Simulation summary

CoCr4MgO8 in I-4m2, tetragonal was studied in r2SCAN+U and HSE06, where its largest longitudinal component of the piezoelectric stress tensor in any direction equals 0.15 C/m2, its largest longitudinal piezoelectric charge coefficient equals 0.8 pC/N, its maximum shear piezoelectric response d_shear equals 1.5 pC/N, its absolute hydrostatic piezoelectric constant dh equals 0.0 pC/N, its max. longitudinal piezo voltage constant g equals 9.7 mV m/N and its largest squared electromechanical coupling coefficient for thickness vibration equals 0.1 %.